First-principles data

Compound	Space group	System	Method	Remark	Result	measured
KLi₄Mg₂Bi₂Sb	#160	temperature: 600, bands: hse06, carriers: electrons, doping: 19	strained cells' levels (r2SCAN, without spin-orbit coupling)	-	electron DP constant 1.8 eV	-
zinc-blende GaN	F-43m	-	r²SCAN	-	low-frequency dielectric constant 9.9	static permittivity 9.4 (zincblende, 300 K)
CrHfSbO₆	#102	-	r2SCAN+U	-	mass density 7.24 g/cm^3; decomposition energy ΔE_d (compound minus competing phases) 29 meV per atom	-
NiIrSi	Pnma	-	r²SCAN	-	total magnetic moment per atom 0.00 μ_B/atom	-
KGeSb	#160	-	HSE06	-	calculated minimum direct band gap 0.91 eV	-
strontium ruthenium silicide Sr₄RuSi	#129	-	PBEsol	the magnetic order is undecided	maximum atomic magnetic moment μ_max 0.06 μB; saturation magnetization 0.02 T; magnitude of the spin polarisation P at the Fermi energy 4 %	-
ZnGa₂ON₂	#156	-	HSE06	-	calculated E_gap 2.13 eV	-
Ta3Si2	P4/mbm	-	r2SCAN+rVV10, from the optical spectrum	-	Drude plasma frequency 4.25 eV	-
nickel indium germanide Ni₃InGe₂	#191	compare: mixture	RPBE against the same mixture relaxed again	-	ΔE_RPBE vs. competing-phase mixture -16 meV per atom	-
indium molybdenum oxide InMoO₄	#65	-	Boltzmann equation in r2SCAN+U	-	κ_C/(κ_P + κ_C) at T = 300 K (r2SCAN+U phonon BTE) 2.35 %; average frequency-normalised phonon broadening at 300 K from r2SCAN+U Boltzmann transport calculations 2.32 %	-
ordered In₀.₂Al₀.₈N	#82	-	r2SCAN+rVV10, at 300 K with vibrations	-	vibrationally corrected r²SCAN volume at 300 K 11.34 Å3/atom	-
calcium silver iodide CaAgI₃	#12	(100) surface plane	r²SCAN	-	γ_surf 0.13 J/m2	-
rhenium iridium boride Re₂IrB₆	#63	-	r²SCAN	-	1/α at 30.4 nm (TDDFT) 29.6 nm; 1/α at 58.4 nm (TDDFT) 5.3 nm; TDDFT reflectance at 30.4 nm 1.26 %; TDDFT reflectance at 58.4 nm 46.7 %	-
Ta4CN	C2/m	-	r²SCAN	-	shear modulus 139 GPa; Young's modulus E 358 GPa	-
Sc₄GaGe₃O₄	#115	spin-orbit: if heavy	phonons alone in r2SCAN, at 300 K	-	r2SCAN electron-phonon resistivity at 300 K, SOC-corrected where applicable 17.63 micro-ohm cm; electron mean free path λ at 300 K (r2SCAN, with any SOC correction) 8.6 nm	-
zirconium niobium nitride Zr₄NbN₂	#139	-	PBEsol	-	shear modulus 69 GPa; Young's modulus E 181 GPa	-
Y6Ni2Rh	Immm	-	r2SCAN, with independent particles	-	Im(ñ) of the film at 193 nm 1.71; film refractive index at 193 nm 1.02	-
Li₃Zr₄Pt₄In₃Sn	#160	-	r2SCAN+rVV10	-	shear modulus 72 GPa; Young's modulus E 183 GPa	-
melilite-type Na₂LiBe₂F₇	-	-	r²SCAN	-	low-frequency dielectric constant 6.4	-
calcium copper phosphide CaCuP₃	#19	-	r²SCAN	-	mean atomic volume 18.8 Å3/atom	-
cesium potassium arsenide CsKAs	#166	temperature: 300	r2SCAN+rVV10	-	lattice thermal conductivity along [001] at 300 K obtained by solving the BTE with r2SCAN force constants 0.56 W m⁻¹ K⁻¹	-
Cs4Hg3Zn3Ge2Se12	C2	-	r²SCAN	-	mass density 5.34 g/cm^3; decomposition energy ΔE_d (compound minus competing phases) 10 meV per atom; cohesive energy (E_coh) 2.75 eV per atom	-
yttrium germanide Y₃Ge₅	#43	-	r²SCAN	-	mean atomic volume 21.5 Å3/atom	-
(010) nitryl fluoride surface	#41	-	r2SCAN+rVV10	-	γ_surf 0.08 J/m2	-